First-principles data

According to r2SCAN + spin-orbit coupling, KBe$_{2}$ScF$_{8}$ in C2/m has a valence-band spin splitting of 0.00 meV, a coefficient α of the SOC-induced valence-band spin splitting of 0.00 eV Å, a conduction-band spin splitting of 0.00 meV and a SOC-induced spin-splitting parameter α (conduction band) of 0.00 eV Å. At the r2SCAN + spin-orbit coupling level, Tl$_{3}$YBi$_{2}$S$_{6}$ in C2/m shows a valence-band spin splitting of 0.00 meV, a coefficient α of the SOC-induced valence-band spin splitting of 0.00 eV Å, a conduction-band spin splitting of 0.00 meV and a SOC-induced spin-splitting parameter α (conduction band) of 0.00 eV Å. According to r2SCAN + spin-orbit coupling, C6H5AlO6P2 in P21/c has a valence-band spin splitting of 0.00 meV, a coefficient α of the SOC-induced valence-band spin splitting of 0.00 eV Å, a conduction-band spin splitting of 0.00 meV and a SOC-induced spin-splitting parameter α (conduction band) of 0.00 eV Å. At the r2SCAN + spin-orbit coupling level, Li$_{4}$MgN$_{3}$H$_{3}$ in Imm2 shows a valence-band spin splitting of 0.00 meV and a conduction-band spin splitting of 0.00 meV. According to r2SCAN + spin-orbit coupling, CaWON$_{2}$ in P1 has a valence-band spin splitting of 17 meV, a coefficient α of the SOC-induced valence-band spin splitting of 0.15 eV Å and a conduction-band spin splitting of 34 meV. At the r2SCAN + spin-orbit coupling level, CdPdTeO$_{6}$ in P$\bar{3}$1c shows a valence-band spin splitting of 0.00 meV, a coefficient α of the SOC-induced valence-band spin splitting of 0.00 eV Å, a conduction-band spin splitting of 0.00 meV and a SOC-induced spin-splitting parameter α (conduction band) of 0.00 eV Å. According to r2SCAN + spin-orbit coupling, Sr$_{2}$AuSb in Fm$\bar{3}$m has a valence-band spin splitting of 0.00 meV, a coefficient α of the SOC-induced valence-band spin splitting of 0.00 eV Å, a conduction-band spin splitting of 0.00 meV and a SOC-induced spin-splitting parameter α (conduction band) of 0.00 eV Å. At the r2SCAN + spin-orbit coupling level, Cs$_{2}$S (dicesium sulfide) in Pnma shows a valence-band spin splitting of 0.00 meV, a coefficient α of the SOC-induced valence-band spin splitting of 0.00 eV Å, a conduction-band spin splitting of 0.00 meV and a SOC-induced spin-splitting parameter α (conduction band) of 0.00 eV Å.